DFT results

Q: What does r2SCAN+rVV10 give for Cl_S in free-standing monolayer 2H-MoS₂ under 2% biaxial tensile strain (remark: a lower bound, as the guest's own compounds aren't counted; not checked against measurements)?
A: The formation energy at q = 0 under molybdenum-rich conditions with Cl₂ gas as the chlorine source is -0.50 eV and the formation energy at q = 0 under sulfur-rich conditions with Cl₂ gas as the chlorine source is 0.87 eV.

Q: What does rev-vdW-DF2 give for substitutional vanadium (V on S) in free-standing 1L 2H-WS₂ (remark: a lower bound, as the guest's own compounds aren't counted; not checked against measurements)?
A: The neutral defect formation energy (W-rich, V from bcc V) is 3.17 eV and the neutral defect formation energy (S-rich, V from bcc V) is 4.42 eV.

Q: What does r2SCAN+rVV10 give for Mo_W + H adatom pair in a suspended 2H-WSe₂ monolayer (remark: the same atoms are lower as another defect; a lower bound, as the guest's own compounds aren't counted; not checked against measurements)?
A: The formation energy of the neutral defect in the W-rich limit, with Mo and H chemical potentials taken from bcc Mo and gaseous H₂ is 1.36 eV and the formation energy of the neutral defect in the Se-rich limit, with Mo and H chemical potentials taken from bcc Mo and gaseous H₂ is -0.26 eV.